Simulation summary

* Pb3Sn3Se4Te2 (C2/m): DFT-r2SCAN a-axis lattice constant 13.94 Å, b 6.226 Å, unit-cell parameter c 8.812 Å, density 7.097 g/cm^3, mean distance to the closest neighbouring atom 3.071 Å, lattice parameter β (conventional cell) 108.6 deg